tetragonal Sr2Ti2As2OF2 (space group I4/mmm) by r2SCAN => electronic DOS in a window of about ±0.2 eV centered on the Fermi energy 0.381 states/eV per atom
orthorhombic EuFeO3 (space group Pnma), (1 0 0) surface plane, 8.0 Å slab by PBEsol (remark: not the ground state) => electronic DOS in a window of about ±0.2 eV centered on the Fermi energy 1.566 states/eV per atom, spin polarisation of the electronic states near the Fermi level 66.44 %, largest atomic spin magnetic moment 6.337 Bohr magnetons
hexagonal Ni2Sn (space group P63/mmc), (11-20) surface plane, 8.5 Å slab by LDA => electronic DOS in a window of about ±0.2 eV centered on the Fermi energy 0.770 states/eV per atom
hexagonal Ca5Mg (space group P-6m2), (11-20) surface plane, 5.7 Å slab by PBEsol => electronic DOS in a window of about ±0.2 eV centered on the Fermi energy 1.447 states/eV per atom
tetragonal Nb2WCrC2 (space group P4mm), (1 1 0) surface plane, 4.4 Å slab by r2SCAN (remark: doubtful) => electronic DOS in a window of about ±0.2 eV centered on the Fermi energy 0.598 states/eV per atom
RhSb, film, in (001) orientation,, ≈10 Å thick, Sb → Ge substitution at the outermost Sb sites by LDA (remark: doubtful) => electronic DOS in a window of about ±0.2 eV centered on the Fermi energy 0.511 states/eV per atom
rhombohedral Cu2MoCl6 (space group R3) by MS0 => electronic DOS in a window of about ±0.2 eV centered on the Fermi energy 0.483 states/eV per atom, spin polarisation of the electronic states near the Fermi level 99.93 %, largest atomic spin magnetic moment 1.994 Bohr magnetons
rhombohedral LaRh2NiGa4 (space group R-3m), (10-10) surface plane, 6.0 Å slab by PBEsol => electronic DOS in a window of about ±0.2 eV centered on the Fermi energy 0.729 states/eV per atom
Zr8CN2 (space group C2/m), (010) surface, 11.5 Å film by PBEsol => electronic DOS in a window of about ±0.2 eV centered on the Fermi energy 0.882 states/eV per atom
tetragonal Ni3ZnAl2 (space group P4/mmm) by r2SCAN => electronic DOS in a window of about ±0.2 eV centered on the Fermi energy 0.453 states/eV per atom
MoPd3 (space group I4/mmm), (100) surface, 3.8 Å film by LDA => electronic DOS in a window of about ±0.2 eV centered on the Fermi energy 1.280 states/eV per atom
TaW6 (space group I4/mmm), (100) surface, 4.8 Å film by PBEsol => electronic DOS in a window of about ±0.2 eV centered on the Fermi energy 1.100 states/eV per atom